Simulation summary

Calculations on BH<sub>2</sub>OH* dissociation into BH<sub>2</sub>* and OH* on Ru(0001) with RPBE//rev-vdW-DF2 yield an activation barrier relative to the adsorbed reactant of 1.40 eV and an apparent activation barrier, referenced to the gas-phase reactant of 0.05 eV.
Calculations on RhCl3* → RhCl2* + Cl* on Rh(111) with optB88-vdW//rev-vdW-DF2 (remark: the same calculation in rev-vdW-DF2 missed its lab check; it probably has a faster way to split; the saddle is mainly another motion than the bond's breaking) yield an activation barrier relative to the adsorbed reactant of 0.37 eV and an apparent activation barrier, referenced to the gas-phase reactant of -4.51 eV.
With RPBE//rev-vdW-DF2, we obtain for dissociation of adsorbed cyclo[CCH<sub>2</sub>CH<sub>2</sub>CCHCH<sub>2</sub>CH<sub>2</sub>CH] into cyclo[CCCH<sub>2</sub>CH<sub>2</sub>CCHCH<sub>2</sub>CH<sub>2</sub>]* and H* on Ir(211) an activation barrier relative to the adsorbed reactant of 0.04 eV.
Calculations on BBB* → B2* + B* on Mo(321) with optB88-vdW//rev-vdW-DF2 (remark: the same calculation in rev-vdW-DF2 missed its lab check) yield an activation barrier relative to the adsorbed reactant of 1.25 eV.